{"compound": "MnSb4", "space_group": "Fmmm", "method": "MACE-MPA-0 (machine-learned potential)", "remark": "doubtful", "average volume per atom [Å^3/atom]": 28}
{"compound": "Ca2ZnSeO6", "space_group": "R3", "system": "on the lattice of Ca2ZnWO6", "method": "DD-RSH-CAM", "calculated smallest direct gap [eV]": 3.800}
{"compound": "TiNi6Si", "space_group": "P4/mmm", "method": "r²SCAN", "average volume per atom [Å^3/atom]": 11}
{"compound": "Ga2Al4As3Bi3", "space_group": "P3m1", "system": "on the lattice of Ga2Al4As3Sb3", "method": "PBEsol", "optical reflectance for 589 nm light [%]": 41.69, "real part of the complex refractive index at 589 nm": 4.311, "extinction coefficient κ (λ = 589 nm)": 1.168, "real part of the complex refractive index at 193 nm": 0.890, "extinction coefficient κ (λ = 193 nm)": 2.344}
{"compound": "In3Ga5C6", "space_group": "Pm", "method": "PET-MAD-S 1.6 (machine-learned potential)", "ΔEf [eV atom⁻¹]": 0.7}
{"compound": "InAl4As4Sb", "space_group": "I-4m2", "system": "+1.6% biaxial strain in the (001) plane", "method": "TASK", "reciprocal of the direction-averaged inverse hole effective mass [mₑ]": 0.272}
{"compound": "NpF3", "space_group": "P63/mmc", "method": "SevenNet-0 (machine-learned potential)", "ΔEf [eV atom⁻¹]": -3.4}
{"compound": "TaAlCo3Ni", "space_group": "R3m", "method": "SOGGA", "remark": "doubtful: it includes the strain energy of another functional's geometry", "ΔEf [eV atom⁻¹]": -0.3}
{"compound": "FeIr4Ni2Pd", "space_group": "Pm", "method": "PBEsol", "electronic density of states near the Fermi level (within about 0.2 eV) [states/eV per atom]": 1.368, "spin polarisation near the Fermi level [%]": -3.66, "largest single-site spin moment (m_max) [μ_B]": 2.393}
{"compound": "Sc2Mn4SiGeC2", "space_group": "Amm2", "method": "r2SCAN+rVV10", "net magnetization [Bohr magnetons per atom]": 0.7}
{"compound": "Ni12AlAgCu2", "space_group": "P-1", "system": "+1.5% biaxial strain in the (010) plane", "method": "r²SCAN", "net magnetization [Bohr magnetons per atom]": 0.4}
{"compound": "GdC2", "space_group": "C2/m", "method": "PBEsol", "electronic density of states near the Fermi level (within about 0.2 eV) [states/eV per atom]": 0.130, "spin polarisation near the Fermi level [%]": 15.40, "Hill shear modulus [GPa]": 43.91, "E_VRH [GPa]": 116.2, "largest single-site spin moment (m_max) [μ_B]": 6.855, "ν_VRH": 0.323}
{"compound": "Mo2RhAl", "space_group": "P4/mmm", "system": "on the lattice of Mo2RhCo", "method": "HSE06", "calculated Eg [eV]": 0.0}
{"compound": "SrCaMg2Cu4", "space_group": "P4/mmm", "method": "r²SCAN", "calculated Eg [eV]": 0.0}
{"compound": "U2PtC2", "space_group": "I4/mmm", "method": "HSE06", "remark": "doubtful", "average volume per atom [Å^3/atom]": 16}
{"compound": "Au3Al5", "space_group": "Pmmm", "method": "HSE06", "electronic density of states near the Fermi level (within about 0.2 eV) [states/eV per atom]": 0.299}